MS2 run on SnSiGe2 [Fmm2] (remark: doubtful) finished: E_mix (ref. SnGe and SiGe, both Fmmm) = 20.50 meV per atom